Compound	Space group	Functional	Result	observed
Lu3ScS2Br4	P3m1	r²SCAN+rVV10	ρ 6.63 g/cm^3; E$_{compound}$ − E$_{competing}$ phases 1 meV atom⁻¹; cohesion energy 4.98 eV per atom; density of states at the Fermi level 0.32 per eV per atom	-
AlLi$_{3}$Ge	R3m, rhombohedral	r2SCAN	ρ 2.58 g/cm^3; E$_{compound}$ − E$_{competing}$ phases 101 meV atom⁻¹; cohesion energy 2.69 eV per atom; density of states at the Fermi level 0.20 per eV per atom	-
La2GeI2	R-3m	r²SCAN+D4	ρ 5.26 g/cm^3; E$_{compound}$ − E$_{competing}$ phases -20 meV atom⁻¹	-
Al$_{2}$Cd$_{2}$Sr	I4/mmm, tetragonal	r²SCAN+rVV10	ρ 5.16 g/cm^3; E$_{compound}$ − E$_{competing}$ phases 40 meV atom⁻¹; cohesion energy 2.65 eV per atom; density of states at the Fermi level 0.37 per eV per atom	-
Nb4C3	Pm-3m	r2SCAN	ρ 7.69 g/cm^3; E$_{compound}$ − E$_{competing}$ phases 178 meV atom⁻¹; cohesion energy 7.44 eV per atom; density of states at the Fermi level 0.60 per eV per atom	-
Al$_{2}$MoNb$_{5}$Zr$_{4}$	Amm2, orthorhombic	r2SCAN	ρ 7.03 g/cm^3; E$_{compound}$ − E$_{competing}$ phases 52 meV atom⁻¹; cohesion energy 5.82 eV per atom; density of states at the Fermi level 1.25 per eV per atom	-
SrSnGeSe4	Ama2	r²SCAN+rVV10	ρ 5.07 g/cm^3; E$_{compound}$ − E$_{competing}$ phases 16 meV atom⁻¹; cohesion energy 3.85 eV per atom	-
Y$_{2}$AsO$_{4}$N$_{3}$	C2, monoclinic	r²SCAN+rVV10	ρ 4.13 g/cm^3; E$_{compound}$ − E$_{competing}$ phases 135 meV atom⁻¹; cohesion energy 5.84 eV per atom	-
Ba$_{4}$O$_{5}$	I4mm, tetragonal	r2SCAN	ρ 5.78 g/cm^3; E$_{compound}$ − E$_{competing}$ phases 14 meV atom⁻¹; cohesion energy 5.00 eV per atom	-
BePt$_{2}$	Pnma, orthorhombic	r2SCAN	ρ 17.20 g/cm^3; E$_{compound}$ − E$_{competing}$ phases 73 meV atom⁻¹; cohesion energy 5.57 eV per atom; density of states at the Fermi level 0.59 per eV per atom	-
AgI	Pc	r²SCAN+D4	ρ 5.78 g/cm^3; E$_{compound}$ − E$_{competing}$ phases 45 meV atom⁻¹	AgI (iodargyrite, P63mc): density 5.69 g/cm³
Sn$_{3}$Sb$_{2}$	R$\bar{3}$m, rhombohedral	r²SCAN+rVV10	ρ 6.87 g/cm^3; E$_{compound}$ − E$_{competing}$ phases 18 meV atom⁻¹; cohesion energy 3.19 eV per atom; density of states at the Fermi level 0.37 per eV per atom	-
tetragonal KN3	I4/mcm	r2SCAN	ρ 2.07 g/cm^3; E$_{compound}$ − E$_{competing}$ phases -41 meV atom⁻¹; cohesion energy 4.00 eV per atom	density 2.04 g/cm³ (body-centred tetragonal)
ordered Sn$_{0.5}$Ge$_{0.5}$F$_{2}$	C2, monoclinic	optB86b-vdW	ρ 4.46 g/cm^3; E$_{compound}$ − E$_{competing}$ phases 13 meV atom⁻¹	-
AuLi$_{2}$N$_{3}$	R$\bar{3}$m, rhombohedral	r2SCAN	ρ 6.36 g/cm^3; cohesion energy 3.79 eV per atom; density of states at the Fermi level 0.277 per eV per atom	-
IrTh	Pnma, orthorhombic	r2SCAN	ρ 14.97 g/cm^3; E$_{compound}$ − E$_{competing}$ phases 27 meV atom⁻¹; cohesion energy 7.60 eV per atom; density of states at the Fermi level 0.58 per eV per atom	-
Ru$_{3}$WB$_{8}$	Pmm2, orthorhombic	r2SCAN	ρ 8.82 g/cm^3; E$_{compound}$ − E$_{competing}$ phases -1 meV atom⁻¹; cohesion energy 6.70 eV per atom; density of states at the Fermi level 0.24 per eV per atom	-
Cu$_{3}$CsO$_{2}$	P$\bar{3}$m1, trigonal	r²SCAN+rVV10	ρ 4.88 g/cm^3; E$_{compound}$ − E$_{competing}$ phases 3 meV atom⁻¹; cohesion energy 3.96 eV per atom	-
cobalt monogermanide (CoGe)	Pnma, orthorhombic	r2SCAN	ρ 8.37 g/cm^3; cohesion energy 4.41 eV per atom	CoGe (Ni3Sn4 type, C2/m): density 8.24 g/cm³ (pycnometric)
Pd$_{2}$Ca$_{2}$NH	Pmmm, orthorhombic	r2SCAN	ρ 5.32 g/cm^3; E$_{compound}$ − E$_{competing}$ phases 167 meV atom⁻¹; cohesion energy 3.90 eV per atom; density of states at the Fermi level 0.31 per eV per atom	-
TlRb$_{2}$Po$_{6}$	I4/mmm, tetragonal	r²SCAN+rVV10	ρ 7.06 g/cm^3; E$_{compound}$ − E$_{competing}$ phases 39 meV atom⁻¹; cohesion energy 2.52 eV per atom; density of states at the Fermi level 0.34 per eV per atom	-
ordered BaGe$_{0.5}$Si$_{0.5}$	Amm2, orthorhombic	r²SCAN+rVV10	ρ 4.91 g/cm^3; E$_{compound}$ − E$_{competing}$ phases 7 meV atom⁻¹; cohesion energy 3.98 eV per atom; density of states at the Fermi level 0.24 per eV per atom	-
HgPb$_{2}$O$_{2}$F$_{2}$	C2/m, monoclinic	r²SCAN+rVV10	ρ 8.83 g/cm^3; E$_{compound}$ − E$_{competing}$ phases 40 meV atom⁻¹; cohesion energy 3.62 eV per atom	-
BiAg$_{2}$Cs	R$\bar{3}$m, rhombohedral	r²SCAN+rVV10	ρ 6.69 g/cm^3; E$_{compound}$ − E$_{competing}$ phases 169 meV atom⁻¹; cohesion energy 2.52 eV per atom; density of states at the Fermi level 0.18 per eV per atom	-
PbSr$_{3}$N	Pnma, orthorhombic	r2SCAN	ρ 5.40 g/cm^3; E$_{compound}$ − E$_{competing}$ phases 7 meV atom⁻¹; cohesion energy 3.36 eV per atom; density of states at the Fermi level 0.15 per eV per atom	-
Ga2ICl7	C2	rev-vdW-DF2	ρ 2.83 g/cm^3; E$_{compound}$ − E$_{competing}$ phases 26 meV atom⁻¹	-
Y3PdC	Cmcm	r2SCAN	ρ 5.83 g/cm^3; cohesion energy 5.35 eV per atom	-
SnRh$_{4}$Sc$_{6}$	P$\bar{6}$m2, hexagonal	r2SCAN	ρ 6.35 g/cm^3; E$_{compound}$ − E$_{competing}$ phases 319 meV atom⁻¹; cohesion energy 5.12 eV per atom; density of states at the Fermi level 0.60 per eV per atom	-
Cu$_{2}$AcSi$_{2}$	I4/mmm, tetragonal	r²SCAN+rVV10	ρ 7.59 g/cm^3; E$_{compound}$ − E$_{competing}$ phases -28 meV atom⁻¹; cohesion energy 4.88 eV per atom; density of states at the Fermi level 0.29 per eV per atom	-
RhTe$_{6}$Cl$_{3}$	R$\bar{3}$c, rhombohedral	r²SCAN+D4	ρ 5.52 g/cm^3; E$_{compound}$ − E$_{competing}$ phases -21 meV atom⁻¹	-
CsTeO$_{2}$F	Cm, monoclinic	r2SCAN	ρ 4.87 g/cm^3; E$_{compound}$ − E$_{competing}$ phases 61 meV atom⁻¹; cohesion energy 3.66 eV per atom	-
K$_{4}$OCl$_{2}$	C2/m, monoclinic	r2SCAN	ρ 2.17 g/cm^3; E$_{compound}$ − E$_{competing}$ phases 27 meV atom⁻¹	-